crystal, space group, case, theory, result
monoclinic Ga4ScAlN6, "Cm, monoclinic", -, r2SCAN+D3(BJ)-ATM, volume 11.6 Å^3/atom
orthorhombic Y3NbO7, "Cmmm, orthorhombic", P = 10 GPa, PW91, direction-averaged hole mass mh (harmonic mean) 1.507 m0
Mo2SeS3, -, sheet, RPBE, E_form -0.77 eV atom⁻¹
tetragonal Sr2HfTiO6, "P4/mmm, tetragonal", +3% [100] uniaxial strain, CHGNet 0.3.0+D3(BJ) (machine-learned potential), volume 13.2 Å^3/atom
trigonal LiSb2GaSe5, "P3m1, trigonal", -, PBE+D3(BJ), E_form -0.48 eV atom⁻¹
monoclinic P4O3S3, "C2, monoclinic", -, r2SCAN+D3(BJ)-ATM, direction-averaged hole mass mh (harmonic mean) 1.154 m0
rhombohedral La2PtSiO6, "R-3, rhombohedral", -, r2SCAN+rVV10, density of states N(E) averaged over approximately EF ± 0.2 eV 0.756 states/eV per atom
tetragonal Sc8O8STe3, "P4/mmm, tetragonal", -, MACE-MPA-0 (machine-learned potential), lowest zone-centre optic mode frequency (negative when imaginary) -86.20 cm-1
tetragonal Ca4P2O, "I4/mmm, tetragonal", at the lattice parameters of Ca4As2O, HSE06@PBE, calculated smallest direct gap 2.564 eV
monoclinic InAlGa2O6, "Cm, monoclinic", +2.4% [100] uniaxial strain, PBEsol, volume 10.8 Å^3/atom
tetragonal ordered W0.5Mo0.5O3, "P4mm, tetragonal", P = 1.5 GPa, SevenNet-0 (machine-learned potential), lowest zone-centre optic mode frequency (negative when imaginary) -60.79 cm-1
rhombohedral BiGaO3, "R3c, rhombohedral", -, HSE06@PBE, calculated smallest direct gap 4.628 eV